DFT (LDA) run on Pca21-phase ZrO₂ doped with 12.5% Gd and 6.25% Ge (cation-site basis) and containing 3.12% compensating O vacancies (O-site basis), zero external stress, random alloy modelled by one Zr₂₆Gd₄Ge₂O₆₂ SQS (remark: not checked against measurements; the polar phase is strongly distorted) finished: Hill bulk modulus = 198 GPa, Hill shear modulus = 82 GPa
r2SCAN+rVV10 run on Si-doped polar orthorhombic (Pca2_1) HfO₂ with Si on 3.12% of the cation sites and uncompensated vacancies on 1.56% of the O sites, zero external stress, random alloy modelled by one Hf₃₁SiO₆₃ SQS (remark: not checked against measurements) finished: Hill bulk modulus = 220 GPa, Hill shear modulus = 113 GPa
DFT-PBEsol run on ZrO₂:(Y,V) in the polar Pca2₁ phase, on 3.12% and 3.12% of cation sites respectively, zero external stress, random alloy modelled by one Zr₃₀YVO₆₄ SQS (remark: not checked against measurements) finished: Hill bulk modulus = 188 GPa, Hill shear modulus = 94 GPa
r2SCAN+rVV10 run on t-phase ZrO₂ (P42/nmc) with 6.25% Mg (cation-site basis) and 3.12% compensating O vacancies (O-site basis), zero external stress, random alloy modelled by one Zr₃₀Mg₂O₆₂ SQS (remark: not checked against measurements) finished: Hill bulk modulus = 149 GPa, Hill shear modulus = 55 GPa
DFT-PBEsol run on Pca21-phase ZrO₂ doped with 12.5% La and 6.25% Ce (cation-site basis) and containing 3.12% compensating O vacancies (O-site basis), zero external stress, random alloy modelled by one Zr₂₆La₄Ce₂O₆₂ SQS (remark: not checked against measurements; the polar phase is strongly distorted) finished: Hill bulk modulus = 195 GPa, Hill shear modulus = 80 GPa
DFT (LDA) run on polar orthorhombic Hf₀.₅Zr₀.₅O₂ (space group 29) with a cation-site Te fraction of 12.5%, zero external stress, random alloy modelled by one Hf₁₄Zr₁₄Te₄O₆₄ SQS (remark: not checked against measurements) finished: Hill bulk modulus = 216 GPa, Hill shear modulus = 106 GPa
DFT-r2SCAN run on Pca21-phase ZrO₂ doped with 6.25% Y and 3.12% Si (cation-site basis) and containing 1.56% compensating O vacancies (O-site basis), zero external stress, random alloy modelled by one Zr₂₉Y₂SiO₆₃ SQS (remark: not checked against measurements) finished: Hill bulk modulus = 192 GPa, Hill shear modulus = 88 GPa
DFT (LDA) run on Pca21-phase Hf₀.₅Zr₀.₅O₂ doped with 6.25% Al and 6.25% Ga (cation-site basis) and containing 3.12% compensating O vacancies (O-site basis), zero external stress, random alloy modelled by one Hf₁₄Zr₁₄Al₂Ga₂O₆₂ SQS (remark: not checked against measurements) finished: Hill bulk modulus = 201 GPa, Hill shear modulus = 80 GPa